crystal & space group & system & observed & functional & result \\
\hline
F₆PdSn & R3̄, No. 148 & - & - & rSCAN & electronic density of states near the Fermi level (within about 0.2 eV) 0.902 states/eV per atom \\
C49 Si₂Zr & - & -3% biaxial strain in the (001) plane, other dimensions held & - & HSE & electronic density of states near the Fermi level (within about 0.2 eV) 0.157 states/eV per atom; E_strained − E_unstrained 30.47 meV per atom; half-trace of the in-plane stress tensor (compression negative) -10.56 GPa \\
WMoC2 & Amm2 & - & - & MS-PBEl & electronic density of states near the Fermi level (within about 0.2 eV) 0.180 states/eV per atom \\
antiperovskite CCo₃Zn & - & - & - & HSE & electronic density of states near the Fermi level (within about 0.2 eV) 0.157 states/eV per atom; spin polarisation near the Fermi level -27.89 %; largest local magnetic moment (spin contribution) 1.964 Bohr magnetons \\
B2 GaRh & - & - & - & r2SCAN+SOC & electronic density of states near the Fermi level (within about 0.2 eV) 0.381 states/eV per atom \\
AsCu₃Se₄ & P4̄3m, No. 215 & - & AsCu3Se4 (I-42m): shear modulus = 25.2 GPa (298 K, ultrasound), Young's modulus = 70 GPa (298 K) & LDA & electronic density of states near the Fermi level (within about 0.2 eV) 0.375 states/eV per atom; GH 20.79 GPa; Young's modulus (Voigt–Reuss–Hill average) 57.37 GPa; elastic tensor component C11 98.90 GPa; elastic tensor component C12 69.90 GPa; elastic tensor component C44 26.47 GPa \\
TiVW & P4/nmm, No. 129 & - & - & r²SCAN & electronic density of states near the Fermi level (within about 0.2 eV) 1.377 states/eV per atom; Drude ħω_p (rms average over x, y and z) 5.293 eV; basal-plane Drude plasma energy ħω_p 5.939 eV; unscreened plasma frequency along c 3.675 eV; product of resistivity and electron mean free path, averaged over directions 6.596 10⁻¹⁶ Ω m²; product of resistivity and electron mean free path in the ab plane 5.184 10⁻¹⁶ Ω m² \\
hexagonal NbSi₂ & - & - & - & GGA-PBEsol & electronic density of states near the Fermi level (within about 0.2 eV) 0.391 states/eV per atom \\